With DD-r2SCAN, we obtain for Zn at the Al position next to an Al vacancy (Zn<sub>Al</sub>–V<sub>Al</sub>) in corundum (Al<sub>2</sub>O<sub>3</sub>) (in its lowest form at each charge) (remark: the spin is unsure; not checked against measurements) a (-2/-1) thermodynamic transition level above the valence band edge of 2.89 eV, a pressure coefficient of ε(-1/-2) − E<sub>V</sub> of 6 meV/GPa and a d(E<sub>C</sub> − E<sub>T</sub>)/dp, -1/-2 level of 44 meV/GPa. Calculations on La at the Hf position next to a H interstitial defect (La<sub>Hf</sub>–H<sub>i</sub>) in m-HfO<sub>2</sub> (in its lowest form at each charge) with HSE (remark: not checked against measurements) yield a (-2/0) thermodynamic transition level above the valence band edge of 4.20 eV, a pressure coefficient of ε(0/-2) − E<sub>V</sub> of 2 meV/GPa and a d(E<sub>C</sub> − E<sub>T</sub>)/dp, 0/-2 level of -2 meV/GPa. With HSE, we obtain for Sc on Si's site next to a vacancy of C in 4H-SiC (space group P63mc) (in its lowest form at each charge) (remark: the spin is unsure; not checked against measurements) a (-1/0) thermodynamic transition level above the valence band edge of 2.01 eV, a pressure coefficient of ε(0/-1) − E<sub>V</sub> of -1 meV/GPa and a d(E<sub>C</sub> − E<sub>T</sub>)/dp, 0/-1 level of 3 meV/GPa.